Formula; Space group; Method; Result
BiSb3S6; P21/m, monoclinic; PBEsol; mean distance from S to its nearest neighbour 2.584 Å
CuSr2S2O; Immm, orthorhombic; r2SCAN; mean distance from S to its nearest neighbour 2.216 Å
AgZnPS3O; P1; PBEsol; mean distance from S to its nearest neighbour 2.062 Å
TiSe2S; P21/m, monoclinic; HSE06+D3; "mean distance from S to its nearest neighbour 2.175 Å; mean distance from Se to its nearest neighbour 2.376 Å"
Rb2BaCd2S4; C2/m; HSE06; mean distance from S to its nearest neighbour 2.552 Å
MoNa4N2SO; P1, triclinic; HSE06; mean distance from S to its nearest neighbour 2.357 Å
La2Se3S; Imm2, orthorhombic; HSE06; mean distance from S to its nearest neighbour 2.238 Å
Ca3SO5; Imm2, orthorhombic; HSE06; mean distance from S to its nearest neighbour 1.710 Å